First-principles data

- NaLiB12C2 (Pm): PBEsol average distance d$_{avg}$ from Li to the 12 nearest atoms 2.382 Å, average distance d$_{avg}$ from Na to the 12 nearest atoms 2.459 Å